Computed values

Calculations on MoReS4 in P-6m2 with DFT-r2SCAN (remark: doubtful: it includes the strain energy of another functional's geometry) yield a formation energy of -0.65 eV per atom.